Simulation summary

compound	symmetry	theory	result
AgCrTeO6	Cc	r²SCAN	mean Bader atomic volume of silver 15.7 Å3; mean Bader atomic volume of chromium 6.8 Å3; mean Bader atomic volume of tellurium 8.7 Å3; mean Bader atomic volume of oxygen 12.8 Å3
Br$_{5}$HgK$_{3}$	I4/mcm, no. 140	r2SCAN+rVV10	mean Bader atomic volume of potassium 22.1 Å3; mean Bader atomic volume of mercury 24.8 Å3; mean Bader atomic volume of bromine 40.2 Å3
Pd$_{6}$SiY$_{2}$	Fm$\bar{3}$m, no. 225	r²SCAN	mean Bader atomic volume of yttrium 14.5 Å3; mean Bader atomic volume of palladium 20.0 Å3; mean Bader atomic volume of silicon 9.2 Å3
Y2Hf4Al3C3	C2/c	r²SCAN	mean Bader atomic volume of yttrium 15.8 Å3; mean Bader atomic volume of hafnium 14.4 Å3; mean Bader atomic volume of aluminum 25.5 Å3; mean Bader atomic volume of carbon 15.2 Å3
Mg3In8	C2/m	r²SCAN	mean Bader atomic volume of magnesium 8.8 Å3; mean Bader atomic volume of indium 30.0 Å3
Br$_{5}$KNa$_{4}$	C2/m, no. 12	r2SCAN+rVV10	mean Bader atomic volume of potassium 20.1 Å3; mean Bader atomic volume of sodium 9.8 Å3; mean Bader atomic volume of bromine 43.1 Å3
Al$_{2}$MnZr$_{6}$	P$\bar{6}$2m, no. 189	r²SCAN	mean Bader atomic volume of zirconium 18.8 Å3; mean Bader atomic volume of manganese 22.6 Å3; mean Bader atomic volume of aluminum 25.3 Å3
B$_{4}$Co$_{3}$Ni	Pm, no. 6	r²SCAN	mean Bader atomic volume of cobalt 8.7 Å3; mean Bader atomic volume of nickel 8.8 Å3; mean Bader atomic volume of boron 6.6 Å3
Li$_{4}$Tl$_{4}$Y$_{5}$	I4/m, no. 87	r²SCAN	mean Bader atomic volume of lithium 4.2 Å3; mean Bader atomic volume of yttrium 20.9 Å3; mean Bader atomic volume of thallium 51.5 Å3
At2Cl	C2	r2SCAN+rVV10	mean Bader atomic volume of astatine 44.3 Å3; mean Bader atomic volume of chlorine 30.4 Å3
ferroelectric P$_{2}$S$_{6}$Sn$_{2}$	-	r²SCAN	mean Bader atomic volume of tin 24.8 Å3; mean Bader atomic volume of phosphorus 10.9 Å3; mean Bader atomic volume of sulfur 29.2 Å3
MgMn$_{4}$Nb	F$\bar{4}$3m, no. 216	r²SCAN	mean Bader atomic volume of magnesium 5.5 Å3; mean Bader atomic volume of niobium 18.6 Å3; mean Bader atomic volume of manganese 15.8 Å3
Ni2I3Cl	C2/m	r2SCAN+U+rVV10	mean Bader atomic volume of nickel 11.9 Å3; mean Bader atomic volume of iodine 38.8 Å3; mean Bader atomic volume of chlorine 28.2 Å3
Magnéli phase O$_{9}$V$_{5}$	P$\bar{1}$, no. 2	r2SCAN+U	mean Bader atomic volume of vanadium 7.3 Å3; mean Bader atomic volume of oxygen 11.7 Å3
Ba$_{7}$Pd$_{4}$Pt	Cm, no. 8	r²SCAN	mean Bader atomic volume of barium 32.8 Å3; mean Bader atomic volume of palladium 42.2 Å3; mean Bader atomic volume of platinum 41.3 Å3
C$_{8}$H$_{8}$BiCl$_{3}$N$_{4}$	P$\bar{1}$, no. 2	r2SCAN+rVV10	mean Bader atomic volume of bismuth 20.1 Å3; mean Bader atomic volume of carbon 9.8 Å3; mean Bader atomic volume of nitrogen 14.4 Å3; mean Bader atomic volume of hydrogen 6.0 Å3; mean Bader atomic volume of chlorine 33.1 Å3